Simulation summary

* Sr2MgAu2 (C2/m): r2SCAN meta-GGA enthalpy of formation -0.68 eV/atom
* Hf2CuZn (Amm2): r2SCAN meta-GGA enthalpy of formation -0.16 eV/atom
* monoclinic Ba3Mg7Zn4 (No. 12): r2SCAN meta-GGA enthalpy of formation -0.10 eV/atom
* Ra2MgNpO6 (Fm-3m): r2SCAN+U enthalpy of formation -3.14 eV/atom
* K2HgSnSe4 (I-42m): r2SCAN+rVV10 enthalpy of formation -0.88 eV/atom
* K2TiTe2S (C2/c): r2SCAN+rVV10 enthalpy of formation -1.23 eV/atom
* monoclinic NaGeOsO5 (No. 15): r2SCAN meta-GGA enthalpy of formation -1.59 eV/atom
* rhombohedral Li3Y3NpTe8 (No. 166): r2SCAN+rVV10 enthalpy of formation -1.43 eV/atom
* cubic Fe6Zn2B (No. 225): r2SCAN meta-GGA enthalpy of formation 0.04 eV/atom
* RbFeSeS (C2/m): r2SCAN+rVV10 enthalpy of formation -0.99 eV/atom
* C15H12N2O3 (P21): r2SCAN+rVV10 enthalpy of formation -0.08 eV/atom
* monoclinic K2CePuS4 (No. 10): r2SCAN+rVV10 enthalpy of formation -2.06 eV/atom
* tetragonal Ca2IrAg (No. 123): r2SCAN meta-GGA enthalpy of formation -0.29 eV/atom
* orthorhombic SrNdAgSe2S (No. 63): r2SCAN+rVV10 enthalpy of formation -1.80 eV/atom
* orthorhombic Sc2Ga2Al (No. 43): r2SCAN meta-GGA enthalpy of formation -0.61 eV/atom
* monoclinic Cs2Mn(AsO4)(CO3) (No. 11): r2SCAN+U enthalpy of formation -1.81 eV/atom
* monoclinic La8CoRhPd2 (No. 10): r2SCAN meta-GGA enthalpy of formation -0.38 eV/atom
* Ti4AlGeC2 (P-6m2): r2SCAN meta-GGA enthalpy of formation -0.84 eV/atom
* cubic K2BiIO6 (No. 225): r2SCAN meta-GGA enthalpy of formation -1.17 eV/atom
* tetragonal Fr2AuO2 (No. 139): r2SCAN+rVV10 enthalpy of formation -1.00 eV/atom
* Sr2Zn5Si3 (P4mm): r2SCAN meta-GGA enthalpy of formation -0.36 eV/atom
* monoclinic Tl3NpTi2Te6 (No. 12): r2SCAN+rVV10 enthalpy of formation -0.75 eV/atom
* rhombohedral Zr2Ni3Si (No. 166): r2SCAN meta-GGA enthalpy of formation -0.61 eV/atom
* monoclinic BaV2O4(SeO3)2·H2O (No. 14): r2SCAN meta-GGA enthalpy of formation -1.85 eV/atom
* cubic Gd4PdGa12 (No. 229): r2SCAN meta-GGA enthalpy of formation -0.63 eV/atom
* Rb4KPd3F12 (Im-3m): r2SCAN meta-GGA enthalpy of formation -2.28 eV/atom
* monoclinic AcIO5 (No. 15): r2SCAN meta-GGA enthalpy of formation -1.56 eV/atom
* trigonal KPbTbBr6 (No. 163): r2SCAN+rVV10 enthalpy of formation -1.74 eV/atom
* tetragonal HgZnSe2 (No. 115): r2SCAN+rVV10 enthalpy of formation -0.51 eV/atom
* tetragonal Hf3Fe2Rh (No. 123): r2SCAN meta-GGA enthalpy of formation -0.42 eV/atom
* tetragonal LaYS2F2 (No. 99): r2SCAN meta-GGA enthalpy of formation -3.37 eV/atom
* trigonal NaNpVCl6 (No. 163): r2SCAN+U+rVV10 enthalpy of formation -2.04 eV/atom